CaInF6 in No. 225 by r2SCAN meta-GGA => energy of formation -2.80 eV/atom
BPSe4 in I-4 by DFT (PBEsol) => energy of formation -0.08 eV/atom
Au5In2Sb2 in P-3m1 by DFT (PBEsol) => energy of formation -0.06 eV/atom
Sr3La4O9 in R3 by HSE06 hybrid DFT => energy of formation -3.20 eV/atom